DFT (r2SCAN) gives the hafnium cobalt silicide HfCo2Si2 in I4/mmm, No. 139 a magnitude of the Co quadrupole coupling constant of 5.92 MHz, a highest pure quadrupole resonance frequency of cobalt of 1.27 MHz, a V_zz(Si) of 0.91 ×10²¹ V/m² and a η_Q(Si) of 0.00.
r2SCAN+rVV10 gives La6Sb2Te3S in C2/m, No. 12 a magnitude of the S quadrupole coupling constant of 2.26 MHz and a highest pure quadrupole resonance frequency of sulfur of 1.13 MHz.